First-principles data

r2SCAN+rVV10 predicts that LiCuGe [No. 129] has a formation enthalpy of -0.13 eV atom⁻¹.
r²SCAN gives ZnBe3Se4 [No. 121] a formation enthalpy of -0.90 eV atom⁻¹.
GGA-PBEsol predicts that SrIn2Pb2 [No. 139] has a formation enthalpy of -0.19 eV atom⁻¹.
In the lab, BeCl2 (Ibam) shows a formation enthalpy of -494 kJ/mol, or -1.71 eV/atom (SiS2 type). r2SCAN+rVV10 predicts that α-BeCl2 has a formation enthalpy of -1.69 eV atom⁻¹.
r2SCAN+rVV10 predicts that BaGa2Te4 [No. 82] has a formation enthalpy of -0.87 eV atom⁻¹.
r2SCAN+rVV10 gives Ag2GaSe2I [No. 9] a formation enthalpy of -0.38 eV atom⁻¹.
r2SCAN+rVV10 gives HfNCl [No. 129] a formation enthalpy of -1.95 eV atom⁻¹.
r²SCAN predicts that NaPaPt4 [No. 216] has a formation enthalpy of -0.81 eV atom⁻¹.
r2SCAN+rVV10 gives RbI2Cl [No. 160] a formation enthalpy of -1.06 eV atom⁻¹.
r²SCAN predicts that Na3Au3Bi2 [No. 164] has a formation enthalpy of -0.18 eV atom⁻¹.
r²SCAN gives YbPtGa2 [No. 63] a formation enthalpy of -0.92 eV atom⁻¹.
r²SCAN gives Pt2Ge [No. 225] a formation enthalpy of -0.39 eV atom⁻¹.
r²SCAN gives Ru3OsSi4 [R3] a formation enthalpy of -0.59 eV atom⁻¹.
r2SCAN+rVV10 predicts that Sr3As8P6 [No. 14] has a formation enthalpy of -0.52 eV atom⁻¹.
r²SCAN gives NiZn3 [No. 225] a formation enthalpy of -0.13 eV atom⁻¹.
r2SCAN+rVV10 gives MgPd2 [No. 62] a formation enthalpy of -0.57 eV atom⁻¹.
GGA-PBEsol gives Ni7P4 [No. 215] a formation enthalpy of -0.51 eV atom⁻¹.
r²SCAN predicts that K2Li3Sb [P3m1] has a formation enthalpy of -0.43 eV atom⁻¹.
r2SCAN+rVV10 predicts that CdSb2O6 [No. 162] has a formation enthalpy of -1.60 eV atom⁻¹.
HSE predicts that BaCuScS3 [No. 63] has a formation enthalpy of -1.84 eV atom⁻¹.
r²SCAN predicts that ZnAu2Br4 [No. 46] has a formation enthalpy of -0.49 eV atom⁻¹.
r²SCAN gives Ba2ScHO3 [I4mm] a formation enthalpy of -2.80 eV atom⁻¹.
r²SCAN predicts that MgIn2 [No. 139] has a formation enthalpy of -0.07 eV atom⁻¹.
r²SCAN predicts that LaTiTaO6 [No. 149] has a formation enthalpy of -3.46 eV atom⁻¹.
r²SCAN predicts that CaGa2AsH2 [No. 1] has a formation enthalpy of -0.46 eV atom⁻¹.
r2SCAN+rVV10 predicts that CsPt2Bi2 [I4/mmm] has a formation enthalpy of -0.28 eV atom⁻¹.
r2SCAN+D4 gives La2GeI2 [No. 164] a formation enthalpy of -1.50 eV atom⁻¹.
r²SCAN predicts that Ba3MgGeN4 [No. 52] has a formation enthalpy of -0.78 eV atom⁻¹.
r2SCAN+rVV10 gives Ba4AcSbTe4 [I4/mmm] a formation enthalpy of -1.97 eV atom⁻¹.
r2SCAN+U+rVV10 predicts that SrNiO2 [Cmcm] has a formation enthalpy of -2.01 eV atom⁻¹.
Experimentally, ZrCl2 (phase not stated) has a formation enthalpy of -502 kJ/mol, or -1.734 eV/atom (298.15 K). vdW-DF-cx predicts that 3R-ZrCl2 [No. 160] has a formation enthalpy of -1.89 eV atom⁻¹.
r²SCAN predicts that BaPd2P2 [No. 139] has a formation enthalpy of -0.84 eV atom⁻¹.